First-principles data

1. the reaction Ru(EtCp)(dmpd)* → Ru(EtCp)* + dmpd* on Ru(10-15), dmpd: 2,4-dimethylpentadienyl: optB88-vdW//rev-vdW-DF2 (remark: the same calculation in rev-vdW-DF2 missed its lab check) reaction barrier measured from the adsorbed reactant 0.13 eV, ETS relative to the gas-phase reactant -4.04 eV
2. Ir(CH2CHCH2)(CO)3* dissociation into Ir(CO)3* and CH2CHCH2* on Ir(111) with 5.6 preadsorbed CO per nm², slab cell with a surface area of 1.61 nm²: optB88-vdW//rev-vdW-DF2 (remark: the same calculation in rev-vdW-DF2 missed its lab check on clean surfaces' barriers; a bond is so stretched that an adsorbate may be little more than its pieces; a ligand is bound by another atom than usual; an adsorbed state may be short-lived; the barrier may be far too high, as the path may not begin at the reactant's lowest pose) reaction barrier measured from the adsorbed reactant 1.14 eV
3. RuCl4* dissociation to RuCl3* + Cl* on the (100) face of Al-terminated RuAl carrying 4.7 C2H5 per nm², slab cell with a surface area of 1.07 nm²: RPBE//rev-vdW-DF2 (remark: the layer rearranges into a higher form than its reference, and a lower one may exist; the barrier may be too high, as the path starts above the reactants' lowest state) reaction barrier measured from the adsorbed reactant 0.21 eV
4. the reaction Sc(CH3C(O)CHC(CH2)O)(acac)* → Sc(acac)* + CH3C(O)CHC(CH2)O* on Sc/Si-terminated ScSi(010) (axes c < a < b), acac: acetylacetonate: optB88-vdW//rev-vdW-DF2 (remark: the same calculation in rev-vdW-DF2 missed its lab check; only an estimate, as no saddle converged) reaction barrier measured from the adsorbed reactant 2.20 eV
5. reaction Al(CH3CH(CH2)CH3)2* → Al(CH3CH(CH2)CH3)* + CH3CH(CH2)CH3* on Al/Cu-terminated θ-CuAl2(101): r2SCAN+rVV10//rev-vdW-DF2 (remark: the same calculation in rev-vdW-DF2 missed its lab check) reaction barrier measured from the adsorbed reactant 0.35 eV
6. elementary step SiH3N(CH3)2* → N(CH3)2* + SiH3* on NiSi(111) (Ni/Si termination) precovered with 1.9 Cp per nm², slab cell with a surface area of 1.54 nm²: optB88-vdW//rev-vdW-DF2 (remark: the same calculation in rev-vdW-DF2 missed its lab check on clean surfaces' barriers; an adsorbed state may be short-lived; a lower path, on which other bonds change too, may exist) reaction barrier measured from the adsorbed reactant 0.46 eV
7. the reaction COOH* → CO2* + H* on Si/Ti-terminated C54-TiSi2(131) (axes a < b < c): rev-vdW-DF2 (remark: this method missed its lab check) reaction barrier measured from the adsorbed reactant 0.43 eV
8. CO dissociation (CO* → C* + O*) on Mo(110) with atomic bromine preadsorbed at 6.2 nm⁻², slab cell with a surface area of 1.12 nm²: optB88-vdW//rev-vdW-DF2 (remark: the same calculation in rev-vdW-DF2 missed its lab check on clean surfaces' barriers; the barrier may be too high, as the path starts above the reactants' lowest state) reaction barrier measured from the adsorbed reactant 1.15 eV, Ea,rev (from separately adsorbed products) 2.55 eV, change in transition-state energy from the clean surface, with both energies relative to the gas 0.38 eV
9. NH3(a) → NH2(a) + H(a) on the Rh(111) surface with a preadsorbed oxygen density of 11.9 atoms/nm², slab cell with a surface area of 1.01 nm²: RPBE//rev-vdW-DF2 reaction barrier measured from the adsorbed reactant 2.24 eV, Ea,rev (from separately adsorbed products) 0.67 eV, ETS relative to the gas-phase reactant 1.39 eV, change in transition-state energy from the clean surface, with both energies relative to the gas 0.46 eV
10. surface reaction P(CH3)2* → PCH3* + CH3* on η2 CuAl(001) (Al/Cu termination, b < c < a setting): r2SCAN+rVV10//rev-vdW-DF2 (remark: the same calculation in rev-vdW-DF2 missed its lab check) reaction barrier measured from the adsorbed reactant 1.88 eV
11. breakdown of CHCHCHCHCCH already adsorbed on Hf/N-terminated HfN(100) into CHCHCH* and CHCCH*: rev-vdW-DF2 (remark: this method missed its lab check) reaction barrier measured from the adsorbed reactant 1.35 eV
12. surface reaction CHOH_ads → CH_ads + OH_ads on NiAl(100), Al termination: rev-vdW-DF2 (remark: this method missed its lab check) reaction barrier measured from the adsorbed reactant 0.06 eV